Within r2SCAN-D4/SMD//B3LYP-D4, the aqueous cleavage of the Si-O bond of Si(OH)F2-OSiH3 (a cluster model of SiO2) by HF with H3PO4 (3 further explicit waters, etchant at 1 mol/L, its parts already together, associative path) (remark: this method missed its lab check) is found to have a relative Gibbs energy of TS2 (hydrogen transfer, 25 °C, separated reactants as zero) of 29.5 kJ mol⁻¹ and a relative free energy at 25 °C of the adduct formed as the second intermediate, with the sum of the isolated reactants set to zero of 31.5 kJ mol⁻¹.
Within ωB97M-V/SMD//B3LYP-D4, the aqueous cleavage of the W-O bond of WO2(OH)-OWO2OH (a cluster model of WO3) by oxalic acid (3 further explicit waters, etchant at 1 mol/L, a path on which the metal first binds the new group) (remark: this method missed its lab check; no saddle was found, so a constrained structure stands in for it; includes the metal's uptake of water; the metal may hold too few waters; forms with a further bridge, which can be much lower, were left out) is found to have a Gibbs free energy of TS2 (W–O bond formation) relative to the separated reactants at 25 °C of -12.7 kJ mol⁻¹.
NH3-mediated Si–N bond hydrolysis in Si(CH3)3–NHSiH3 (SiCN cluster model) in water (1 M etchant, 3 more waters treated explicitly, associative channel) was studied in ωB97M-V/SMD//B3LYP-D4 (remark: this method missed its lab check; in ωB97M-V/SMD it lies below a neighboring minimum, so is no barrier from that side), where its G_rel of transition state 2 (H transfer and Si–N bond rupture, 25 °C, zero at the isolated reactants) equals 105.9 kJ mol⁻¹.
the splitting of the Si–Cl bond in Si(SiH3)3–Cl (a cluster mimicking Si after halogen-based etching) on reaction with HF under aqueous conditions (A-type (associative) path, +1 explicit H2O, 1 M etchant) was studied in r2SCAN-D4/SMD//B3LYP-D4 (remark: this method missed its lab check; no saddle was found, so a constrained structure stands in for it; in ωB97M-V/SMD it lies below a neighboring minimum, so is no barrier from that side), where its G_rel(TS2) at 25 °C (Si–Cl bond rupture, isolated reactants = 0) equals 44.2 kJ mol⁻¹.
the aqueous cleavage of the Si-Si bond of Si(OH)F-Si on an edge of a ten-atom cage cut from silicon and capped with H, as on a (100) face (a cluster model of silicon) by acid hydrolysis with H3O⁺ (3 further explicit waters, etchant at 1 mol/L, associative path) was studied in ωB97M-V/C-PCM//B3LYP-D4 (remark: this method missed its lab check; in ωB97M-V/SMD it lies below a neighboring minimum, so is no barrier from that side; probably too high, as the hydronium must stay beside the bond), where its relative Gibbs energy of TS2 (hydrogen transfer, 25 °C, separated reactants as zero) equals 107.0 kJ mol⁻¹ and its ΔG_TS4 relative to the sum of the isolated reactants (transfer of 2 H, T = 25 °C) equals 131.9 kJ mol⁻¹.
the F⁻-mediated aqueous cleavage, with NH4⁺, of the Si-Si bond of SiHF-Si on a cage edge, in a ten-atom silicon cluster model capped with H mimicking a (100) face (with 3 extra water molecules treated explicitly, 1 mol L⁻¹ preassembled etchant, via an associative pathway) was studied in LC-ωPBE-D3(BJ)/SMD//B3LYP-D4 (remark: this method missed its lab check; no saddle was found, so a constrained structure stands in for it; in ωB97M-V/SMD it lies below a neighboring minimum, so is no barrier from that side), where its Gibbs free energy ΔG at 25 °C of the second transition state, in which the Si–Si bond breaks, referenced to infinitely separated reactants equals 71.0 kJ mol⁻¹.
Within PBE0-D3(BJ)/SMD//B3LYP-D4, the aqueous oxidation of the Ge-Si bond of Ge(OH)3-SiH3 (a cluster model of SiGe) by H2O2 with HF (3 further explicit waters, etchant at 1 mol/L, its parts already together, multistep oxidation) (remark: this method missed its lab check; no saddle was found, so a constrained structure stands in for it) is found to have a G_rel(TS2) at 25 °C (Ge–Si bond rupture, isolated reactants = 0) of 32.8 kJ mol⁻¹.
the aqueous cleavage of the Si-O bond of Si(OH)F2-OH by two HF (with 3 extra water molecules treated explicitly, 1 mol L⁻¹ preassembled etchant, via an associative pathway) was studied in r2SCAN-D4/SMD//B3LYP-D4 (remark: this method missed its lab check; in ωB97M-V/SMD it lies below a neighboring minimum, so is no barrier from that side), where its relative Gibbs energy of TS2 (hydrogen transfer, 25 °C, separated reactants as zero) equals 0.5 kJ mol⁻¹.
Within LC-ωPBE-D3(BJ)/SMD//B3LYP-D4, the breaking of the silicon–silicon bond in Si(SiH3)(SnH3)(OH)-SiH3 (a molecular model of SiGeSn) by the HF2⁻ ion in water (1 M etchant, 3 more waters treated explicitly, associative channel) (remark: this method missed its lab check; no saddle was found, so a constrained structure stands in for it) is found to have a Gibbs free energy ΔG at 25 °C of the second transition state, in which the Si–Si bond breaks, referenced to infinitely separated reactants of 91.0 kJ mol⁻¹.
Ge–Ge bond cleavage by water in the Ge cluster model GeH2(GeH3)-GeH3 in the aqueous phase (adduct-free direct route in pure H₂O, 6 explicit waters in addition to the reactants) was studied in r2SCAN-D4/SMD//B3LYP-D4 (remark: this method missed its lab check; in ωB97M-V/SMD it lies below a neighboring minimum, so is no barrier from that side), where its relative Gibbs energy of TS2 (hydrogen transfer, 25 °C, separated reactants as zero) equals 141.5 kJ mol⁻¹.
Within r2SCAN-D4/SMD//B3LYP-D4, the aqueous cleavage of the Si-Ge bond of Si(OH)2-Ge on an edge of a ten-atom cage cut from silicon and capped with H, as on a (100) face, with Si elsewhere (a cluster model of SiGe) by OH⁻ (3 further explicit waters, etchant at 1 mol/L, associative path) (remark: this method missed its lab check; in ωB97M-V/SMD it lies below a neighboring minimum, so is no barrier from that side) is found to have a G_rel(TS2) at 25 °C (Si–Ge bond rupture, isolated reactants = 0) of -9.2 kJ mol⁻¹.
the oxidation by aqueous H2O2 of the Si–Si bond in silicon modeled as a Si(OH)3–SiH2OH cluster (1 M etchant, +3 explicit H2O, multi-step oxidation) was studied in ωB97M-V/C-PCM//B3LYP-D4 (remark: this method missed its lab check; in ωB97M-V/SMD it lies below a neighboring minimum, so is no barrier from that side), where its relative Gibbs energy of TS2 (hydrogen transfer, 25 °C, separated reactants as zero) equals 61.6 kJ mol⁻¹.
Within LC-ωPBE-D3(BJ)/SMD//B3LYP-D4, the aqueous oxidation of the Si-Si bond of SiF3-SiH2PH2 (a cluster model of phosphorus-doped silicon) by H2O2 (1 M etchant, +3 explicit H2O, multi-step oxidation) (remark: this method missed its lab check; in ωB97M-V/SMD it lies below a neighboring minimum, so is no barrier from that side) is found to have a relative Gibbs energy of TS2 (hydrogen transfer, 25 °C, separated reactants as zero) of 30.0 kJ mol⁻¹.
Si–Cl bond cleavage by F⁻ in Si(SiH3)3–Cl (a cluster model of halogen-etched silicon) in aqueous solution (1 M etchant, 4 more waters treated explicitly, associative channel) was studied in r2SCAN-D4/SMD//B3LYP-D4 (remark: this method missed its lab check; no saddle was found, so a constrained structure stands in for it), where its G_rel(TS2) at 25 °C (Si–Cl bond rupture, isolated reactants = 0) equals -19.4 kJ mol⁻¹.
Within LC-ωPBE-D3(BJ)/SMD//B3LYP-D4, the aqueous cleavage of the Ga-O bond of Ga(OH)2(H2O)-OZn(OH)(H2O)2 (a cluster model of an oxide of In, Ga, Zn or Sn, such as IGZO or ITO) by oxalic acid (3 further explicit waters, etchant at 1 mol/L, a path on which the metal first binds the new group) (remark: this method missed its lab check; no saddle was found, so a constrained structure stands in for it; in ωB97M-V/SMD it lies below a neighboring minimum, so is no barrier from that side; includes the metal's uptake of water; the metal may hold too few waters; forms with a further bridge, which can be much lower, were left out) is found to have a Gibbs free energy of TS2 (Ga–O bond formation) relative to the separated reactants at 25 °C of -52.9 kJ mol⁻¹.
Within PBE0-D3(BJ)/SMD//B3LYP-D4, the AcOH-assisted H₂O cleavage of the Si-N bond of SiF3-N(SiH3)2 in water (Si₃N₄ cluster model) (1 M etchant, 3 more waters treated explicitly, associative channel) (remark: this method missed its lab check; in ωB97M-V/SMD it lies below a neighboring minimum, so is no barrier from that side) is found to have a relative Gibbs energy of TS2 (hydrogen transfer, 25 °C, separated reactants as zero) of 3.7 kJ mol⁻¹.